DFT results

CuInSn (space group F-43m)
functional: DFT-LDA
electronic density of states near the Fermi level (within about 0.2 eV): 0.349 states/eV per atom
average vF: 11.80 10⁵ m/s
shear modulus (VRH average): 27.09 GPa
Hill-averaged Young's modulus: 73.29 GPa
elastic stiffness c11: 126.5 GPa
elastic stiffness c12: 61.11 GPa

Sc2SeTe (space group R3m)
functional: PET-OMat-S (machine-learned potential)
elastic stiffness c44: 46.67 GPa
Poisson's ratio (Voigt–Reuss–Hill average): 0.270
polycrystalline longitudinal sound velocity: 4.717 km s⁻¹
transverse sound velocity vt of the polycrystalline aggregate: 2.648 km s⁻¹
Debye temperature (elastic): 306.9 K

rhombohedral ZnMn3Te4 (space group R3m)
functional: GGA-PBEsol
remark: not the ground state
bulk modulus B0: 33 GPa

orthorhombic ordered HfZr0.5Ti0.5N (space group Amm2)
functional: r²SCAN
lattice parameter along the a axis: 3.209 angstrom
lattice parameter b: 7.534 angstrom
cell length c: 7.338 angstrom
ρ: 9.809 g cm⁻³
mean nearest-neighbor separation: 2.167 angstrom

hexagonal KTlO2 (space group P6_3/mmc), on the lattice of KInO2
functional: GGA-PBEsol
remark: without LO-TO splitting
highest Γ-point phonon frequency: 475 cm⁻¹

monoclinic Li3H3ICl2Br3 (space group Cm)
functional: r²SCAN
total (electronic + ionic) dielectric constant: 5

trigonal Cd3Se2Te (space group P3m1), +3% biaxial strain in the (0001) plane
functional: PBE0
computed minimum vertical band gap: 1.672 eV
E_strained − E_unstrained: 13.30 meV atom⁻¹
average in-plane stress (σxx + σyy)/2 (tensile > 0): 2.226 GPa

Zr2C (space group P-3m1), on the lattice of Ta2C
functional: r²SCAN
intrinsic resistivity at 300 K: 25 micro-ohm cm

orthorhombic TaSi (space group Pnma), +1% uniaxial strain along [001]
functional: HSEsol+SOC
mean atomic volume: 15 Å³ per atom

tetragonal indium phosphate (space group I-4)
functional: optB86b-vdW
computed band-gap energy: 3.5 eV
experiment: InPO4 (orthorhombic, Cmcm): band gap 4.5 eV

HfTi2N2 (space group Immm)
functional: GGA-PBEsol
remark: without LO-TO splitting
highest Γ-point phonon frequency: 623 cm⁻¹

cubic NaMgSb (space group F-43m)
functional: HSE
computed minimum vertical band gap: 1.772 eV

rhombohedral La2RuLi3 (space group R-3m)
functional: r²SCAN
electronic density of states near the Fermi level (within about 0.2 eV): 0.513 states/eV per atom
intraband plasma frequency ωp (isotropic average): 3.349 eV
intraband plasma frequency ωp (E ∥ ab): 3.122 eV
ħω_p,c: 3.762 eV
mean ρ0 × λ over crystal directions: 21.71 10⁻¹⁶ Ω m²
bulk resistivity × MFP, basal plane: 24.00 10⁻¹⁶ Ω m²

Al5P4As (space group R3m)
functional: B1WC
computed minimum vertical band gap: 3.177 eV

trigonal LaMgAg2In2 (space group P-3m1)
functional: GGA-PBEsol
mean atomic volume: 23 Å³ per atom

hexagonal NbRuB (space group P-62m)
functional: MACE-MPA-0 (machine-learned potential)
mean atomic volume: 12 Å³ per atom